compound, case, theory, remark, result
amorphous SiO2 with a surface F coverage of 4.1 nm⁻², "etch step (*O)2SiF2 + FNO(g) → (*O)SiF3 + *ONO (FNO breaking the Si-O back bond), reacting Si: initial d(Si-F) = 1.56, 1.58 Å, d(Si-O) = 1.60, 1.61 Å, 1.61 Å bond broken, 1.45 nm² supercell", HSE06-D3(BJ)//r²SCAN+rVV10 with a ωB97M-V cluster correction, "r2SCAN+rVV10 missed its lab check on barriers; a lower path may exist; one patch of a glass that a learned potential made; one site of one small amorphous model; the surface is metastable, as it has a lower form", reaction barrier measured from the adsorbed initial state 0.42 eV; transition-state energy relative to the separated reactants 0.16 eV; Ea (reverse) 0.23 eV; overall Ea (max. rise from any state to a later state) 0.42 eV
(2×1) dimer reconstruction of silicon (100) bearing one chemisorbed hydrogen atom on each dimer atom, "reaction Si-H* + AlMe2Cl → Si-AlMeCl* + CH4 (ligand exchange on a hydrogen-ended surface), in-plane supercell area of 1.18 nm²", HSE06-D3(BJ)//r²SCAN+rVV10, not checked against measurements, ΔE‡ relative to the adsorbed reactants 1.15 eV; transition-state energy relative to the separated reactants 0.43 eV; reverse barrier from the adsorbed products 1.46 eV; effective barrier with desorption included (largest climb from any state to a later one along the reaction path) 1.15 eV
Si0.5Ge0.5(100)-2×1 with one H saturating the dangling bond of each dimer atom, "etch step (*Ge)(*GeH)(*Si)SiF + HF(g) → (*GeH)(*Si)SiF2 + *GeH (HF breaking the Si-Ge back bond), Si site, nearest neighbors before the step: F 1.61 Å, Si 2.36 Å, Ge 2.39 Å, Ge 2.46 Å, bond broken: 2.39 Å, cell area: 1.22 nm²", RPBE//r²SCAN+rVV10, r2SCAN+rVV10 missed its lab check on barriers; one random arrangement of the alloy, reaction barrier measured from the adsorbed initial state 1.49 eV; transition-state energy relative to the separated reactants 1.42 eV; Ea (reverse) 1.59 eV
amorphous Si3N4 with surface densities of 4.3 NH2 and 4.3 NH per nm², "reaction MoCl5 → MoCl5* (in which the surface's Si-N bond parts), A = 1.16 nm² per cell", HSE06-D3(BJ)//r²SCAN+rVV10, r2SCAN+rVV10 missed its lab check on barriers; includes a surface proton's move; its edge-sharing tetrahedra may be unusually reactive; one patch of a glass that a learned potential made; the slab has a lower form, energy barrier with respect to the adsorbed state 1.63 eV
H-covered Ge(110), "reaction Si2H6(g) + H* → SiH3* + SiH4(g) (exchange with a surface group; the molecule's Si atom gives one of its own H atoms to the leaving group, and takes the surface's) at a surface Ge atom, 1.36 nm² cell", HSE06-D3(BJ)//r²SCAN+rVV10, not checked against measurements, "activation energy with respect to the adsorbed reactant 1.74 eV; transition-state energy relative to the separated reactants 1.39 eV; reverse barrier from the adsorbed products 2.05 eV; overall reaction barrier, maximum energy rise from any state to a subsequent state, including product desorption 1.74 eV"